Calculated properties

Formula & Method & Result \\
\hline
layer of Rh3Cu on the (0001) face of ruthenium (strain −1.7%, temperature 250 °C) & RPBE & d-band center -1.79 eV; min. ΔEex with the 2nd layer 0.60 eV; ΔE for CO adsorption -1.56 eV \\
Pd(111)-supported Ag3Pd at a temperature of 0 °C & VASP (RPBE) & d-band center -3.47 eV; min. ΔEex with the 2nd layer 0.11 eV; ΔE for CO adsorption -1.21 eV; ν(M–CO) of atop CO 435 cm-1; adsorbed CO coverage 0.25 ML \\
Pt3Ga/Re/Ir(111) at +2% strain, 50 °C & our DFT code (PBE) & d-band center -2.93 eV; min. ΔEex with the 2nd layer 1.15 eV; ΔE for CO adsorption -1.34 eV; ν(M–CO) of atop CO 447 cm-1; C–O stretch frequency of on-top CO 2060 cm-1 \\
+2% strained Rh3Ru/Ir/Ru(0001) surface & our DFT code (PBE) & d-band center -1.91 eV; min. ΔEex with the 2nd layer -0.34 eV; energy of adsorbed OH above the scaling-relation value -0.03 eV; overpotential for oxygen electroreduction 1.67 V \\
Ir/Rh(111) (ε = −1.5%) & VASP (RPBE) & d-band center -2.09 eV; min. ΔEex with the 2nd layer -0.01 eV; energy of adsorbed OH above the scaling-relation value 0.10 eV; overpotential for oxygen electroreduction 0.900 V; HER overpotential η_HER 0.18 V \\
layer of Ir3Ge on the (111) face of iridium (strain +1.5%, temperature 250 °C) & our DFT code (PBE) & d-band center -2.13 eV; min. ΔEex with the 2nd layer 0.42 eV; C–O stretch frequency of on-top CO 2031 cm-1; adsorbed CO coverage 0.50 ML \\
Pd overlayer on Rh/Au(111) (−1% applied strain) & RPBE & d-band center -1.87 eV \\
Pt3Ga/Pt(111) at −2% strain, 110 °C & VASP (RPBE) & d-band center -2.03 eV; min. ΔEex with the 2nd layer -0.30 eV; ν(M–CO) of atop CO 505 cm-1; T_des 411 K; adsorbed CO coverage 0.50 ML \\